Calculated properties

1. (101) surface of α-cristobalite SiO$_2$ with 4.9 Q³ silanols/nm², band of the antisymmetric Hf-N stretch of N bonded to two C and Hf (mixed with the rock of CH3 bonded to N; symmetric N-C stretch of CH3 bonded to N; one mode per cell) at the reacting site after the step Mg-O-H* + Hf(NMe2)4 → Mg-O-Hf(NMe2)3* + HNMe2 (earlier: MgCp2 binds at O-H and loses Cp as CpH, then H2O replaces the grafted group's Cp with OH, releasing CpH), 1.6 nm² cell: r²SCAN+rVV10 (remark: not checked against measurements; the product may have lower forms) IR band intensity per simulation cell (electric field along the surface normal) 4.5 km/mol
2. β-Si$_3$N$_4$(0001) with surface densities of 6.0 nm⁻² for NH$_2$ and 6.0 nm⁻² for NH, band of the rock of NH2 bonded to Si (the higher in wavenumber of 2 such; 3 modes per cell) at the reacting site after the step N-H* + HfI4 → N-HfI3* + HI, 1.5 nm² cell: rev-vdW-DF2 (remark: not checked against measurements; the product may have lower forms) IR band intensity per simulation cell (electric field along the surface normal) 4.9 km/mol
3. 2×1-reconstructed (100) face of silicon with each row consisting of identically oriented OH–Si–Si–H dimers, band of the O-H stretch of hydrogen-bonded OH bonded to Si (one mode per cell) at the reacting site before the step O-H* + O-MoO2Cl* → (O)2MoO2* + HCl (earlier: MoO2Cl2 binds at O-H and loses Cl as HCl), 1.2 nm² cell: GGA-PBEsol (remark: not checked against measurements; another conformer than in r2SCAN+rVV10; rough, from few k-points) infrared intensity per cell, sum of the two in-plane polarizations 960 km/mol
4. pristine Ru(0001) slab, band of the antisymmetric deformation of CH3 bonded to Ru and Si (mixed with the antisymmetric deformation of CH3 bonded to Si; the higher in wavenumber of 2 such; 2 modes per cell) at the reacting site before the step SiMe3* → SiMe2* + Me* (earlier: SiMe3(NMe2) dissociates at its bond to NMe2), 1.0 nm² cell: GGA-PBEsol (remark: not checked against measurements) IR band intensity per simulation cell (electric field along the surface normal) 2.9 km/mol
5. hydroxylated m-HfO$_2$(-111) with 2.3 terminal and 2.3 bridging OH groups per nm², band of the torsion of OH bonded to Hf (mixed with the Hf-O stretch of OH bonded to Hf; one mode per cell) at the reacting site before the step OH* + MeSO3H → O3SMe* + H2O, 1.3 nm² cell: GGA-PBEsol (remark: not checked against measurements; rough, from few k-points) infrared intensity per cell, sum of the two in-plane polarizations 45 km/mol
6. amorphous InGaZnO$_4$ surface with 6.9 OH groups per nm², band of the symmetric C-H stretch of CH3 bonded to C (2 modes per cell) at the reacting site before the step O-SiH2(NEt2)* + H2O → O-SiH2(OH)* + HNEt2 (earlier: SiH2(NEt2)2 binds at O-H and loses NEt2 as HNEt2), 1.2 nm² cell: r²SCAN+rVV10 (remark: not checked against measurements; one small patch, and a learned potential made the glass) IR band intensity per simulation cell (electric field along the surface normal) 9.6 km/mol
7. (0001)-oriented hexagonal La$_2$O$_3$ with a hydroxylated surface (OH coverage: 10.0 nm⁻²), band of the umbrella of CH3 bonded to Si (3 modes per cell) at the reacting site after the step O-H* + SiMe3(NMe2) → O-SiMe3* + HNMe2, 1.2 nm² cell: GGA-PBEsol (remark: not checked against measurements; one of several forms of this termination; the product may have lower forms; rough, from few k-points) infrared intensity per cell, sum of the two in-plane polarizations 100 km/mol